According to HSE06 hybrid DFT, the (10-10) surface of ScAu5 (P-62m) (13.0 Å film) has a density of states within about 0.2 eV of the Fermi level of 0.347 states/eV per atom.
According to r2SCAN+SOC, the Pt2CuZn(1 0 0) surface (I4/mmm) (9.9 Å film) has a density of states within about 0.2 eV of the Fermi level of 0.349 states/eV per atom.
At the r2SCAN meta-GGA level, the (100) surface of TiAl3N4 (I4/mmm) (4.1 Å film) shows a density of states within about 0.2 eV of the Fermi level of 0.597 states/eV per atom.
According to HISS, the (11-20) surface of Ti4AuZnC2 (P-6m2) (4.5 Å film) has a density of states within about 0.2 eV of the Fermi level of 0.422 states/eV per atom.